Simulation summary

tetragonal O$_{8}$TiZr$_{3}$ (space group No. 121) was studied in GGA-PBE, where its harmonic average of the effective mass of holes over crystal directions equals 1.633 m₀.
Within MACE-MPA-0 (machine-learned potential), a Sn$_\text{Sb}$ center (site 3 of 3) in trigonal Al$_{2}$As$_{3}$In$_{4}$Sb$_{3}$ (space group No. 156) (1 out of 9) is found to have an energy of substitution of 0.5 eV.
Measurements on bulk P2SnZn (I-42d) find a band gap of 1.45 eV (298 K). the (110) ordered chalcopyrite P$_{2}$SnZn surface (slab thickness = 6.0 Å) was studied in GGA-PBEsol (remark: doubtful: the gap is so narrow that the bands may be crossed or inverted), where its calculated E$_{g}$^dir equals 0.517 eV.
A Zr$_\text{Sn}$ center in trigonal PtSe$_{4}$Sn (space group No. 164) (1 out of 4) was studied in PBE+D3(BJ), where its cell parameter a equals 3.804 Å, its c equals 10.74 Å, its ⟨d$_{NN}$⟩ (dopant site, 6-fold coordination) equals 2.686 Å and its relative change in volume per atom equals -0.189 %.
orthorhombic CoNi$_{3}$O$_{4}$ (space group No. 65) was studied in r²SCAN, where its density of states N(E) averaged over approximately E$_{F}$ ± 0.4 eV equals 0.310 states/eV per atom, its spin polarisation of the electronic states near the Fermi level equals -94.01 % and its largest on-site spin moment equals 2.587 μB.
As measured, FePd3 (Pm-3m) has a saturation moment per atom of 0.975 μB (Cu3Au type (L1_2)). L12 FePd$_{3}$ (space group No. 221) was studied in revPBE, where its magnetization M equals 1.1 Bohr magnetons per atom.
Within PBE0, the (100) tetragonal CaO$_{6}$SrTi$_{2}$ surface (space group No. 121) (slab thickness = 10.9 Å) is found to have an E$_{vac}$ − E$_{CBM}$ of 2.7 eV.
trigonal As$_{3}$In$_{6}$PSb$_{2}$ (space group No. 156) was studied in LDA, where its density of states N(E) averaged over approximately E$_{F}$ ± 0.4 eV equals 0.509 states/eV per atom.
Within GGA-PBE, the (001) monoclinic IrSi$_{2}$Ti surface (space group No. 11) (slab thickness = 12.0 Å) is found to have a vacuum work function of 4.9 eV.
Within GGA-PBE, the (110) L10-ordered GaMn surface (slab thickness = 11.3 Å) is found to have a vacuum work function of 4.5 eV.
Within GGA-PBEsol, antiperovskite Fe$_{3}$NPd is found to have a density of states N(E) averaged over approximately E$_{F}$ ± 0.4 eV of 0.944 states/eV per atom, a spin polarisation of the electronic states near the Fermi level of -52.07 % and a largest on-site spin moment of 2.500 μB.
Experiment gives O2Zr (tetragonal, P42/nmc) a mean surface energy of 0.9 J/m² (powder, nanostructure, surface enthalpy, nanocrystalline, area from XRD crystallite size, oxide melt solution calorimetry). Within LDA, the (100) tetragonal O$_{2}$Zr surface (space group No. 137) (slab thickness = 9.0 Å) (remark: doubtful: it includes the strain energy of another functional's geometry) is found to have a specific surface energy of 1.7 J m⁻².
the (11$\bar{2}$0) trigonal AlAs$_{4}$Ga$_{3}$ surface (space group No. 156) (slab thickness = 8.0 Å) was studied in LDA, where its E$_{vac}$ − E$_{VBM}$ equals 5.4 eV.
Within GGA-PBEsol, the (11$\bar{2}$0) rhombohedral Ge$_{2}$Hf$_{2}$NiPt surface (space group No. 160) (slab thickness = 4.2 Å) is found to have a specific surface energy of 2.1 J m⁻².
the (001) orthorhombic NiPd surface (space group No. 59) (slab thickness = 10.8 Å) was studied in GGA-PBE, where its vacuum work function equals 4.6 eV.
the (11$\bar{2}$0) CuPt-ordered AlAs$_{2}$Ga surface (space group No. 160) (slab thickness = 6.1 Å) was studied in r²SCAN, where its E$_{vac}$ − E$_{VBM}$ equals 5.5 eV.
Within LDA+SOC, a 2D sheet of LaLuTe$_{6}$ (+2.4% in-plane biaxial strain) (remark: doubtful) is found to have a density of states N(E) averaged over approximately E$_{F}$ ± 0.4 eV of 0.340 states/eV per atom.
Pd3Cu (space group I4/mmm) was studied in MACE-MPA-0 (machine-learned potential), where its heat of formation equals -0.1 eV per atom.
Within PBE+D3(BJ), a Bi$_\text{Sn}$ center (site 2 of 2) in trigonal S$_{3}$Se$_{3}$Sn$_{2}$Ti (space group No. 156) (1 out of 8) (remark: doubtful) is found to have a net spin magnetic moment per cell of 0.485 μB and a largest on-site spin moment of 0.042 μB.
Within r²SCAN, δ-Al$_{3}$Ni$_{2}$ is found to have a density of states N(E) averaged over approximately E$_{F}$ ± 0.4 eV of 0.262 states/eV per atom.
A 2D sheet of hexagonal GaS (layer number N = 1) was studied in PBEsol+D3, where its effective mass of electrons equals 0.50 m₀.
LaTe (space group I4/mmm) was studied in WC, where its density of states N(E) averaged over approximately E$_{F}$ ± 0.4 eV equals 0.619 states/eV per atom.
Within PET-MAD-S 1.6+D3(BJ) (machine-learned potential), a 2D sheet of monoclinic Mo$_{2}$S$_{3}$Se (space group No. 11) (layer number N = 1) is found to have a heat of formation of -0.9 eV per atom.
Within r²SCAN, triclinic NbSe$_{8}$TaV$_{2}$ (space group No. 2) is found to have a heat of formation of -0.8 eV per atom.
Measurements on bulk CdS (zincblende, F-43m) find a band gap of 2.4 eV (300 K, direct). the (110) zinc-blende CdS surface (space group No. 216) (slab thickness = 6.2 Å) was studied in HSE06@PBE, where its calculated band-gap energy equals 2.6 eV.
tetragonal Br$_{4}$Cl$_{4}$Li$_{6}$V (space group No. 139) was studied in PET-OMat-S (machine-learned potential) (remark: doubtful: the cell and its end members may not have kept one structure), where its energy relative to the composition-weighted average of Li$_{6}$VCl$_{8}$ and Li$_{6}$VBr$_{8}$ in their Fm$\bar{3}$m forms equals 10.35 meV atom⁻¹.
GeBiSbTe4 (space group R3m) was studied in LDA, where its effective mass of electrons equals 0.11 m₀.
Within GGA-PBEsol, rhombohedral GaO$_{3}$V (space group No. 148) (remark: doubtful) is found to have a density of states N(E) averaged over approximately E$_{F}$ ± 0.4 eV of 0.418 states/eV per atom and a spin polarisation of the electronic states near the Fermi level of 95.65 %.
Within MEAM (force field), MnFe3 (space group C2/m) is found to have a mean atomic volume of 12 Å3/atom.
the (11$\bar{2}$0) trigonal As$_{2}$Ga$_{3}$N surface (space group No. 156) (slab thickness = 3.7 Å) was studied in GGA-PBEsol, where its E$_{vac}$ − E$_{CBM}$ equals 3.5 eV.
Within GGA-PBEsol, the (110) orthorhombic Si$_{4}$TiW surface (space group No. 22) (slab thickness = 4.0 Å) is found to have a density of states N(E) averaged over approximately E$_{F}$ ± 0.2 eV of 0.602 states/eV per atom.
A C$_\text{N}$ center in hexagonal BGaNP (space group No. 187) (1 out of 9) was studied in optB88-vdW, where its net spin magnetic moment per cell equals 1 μB and its largest on-site spin moment equals 0.696 μB.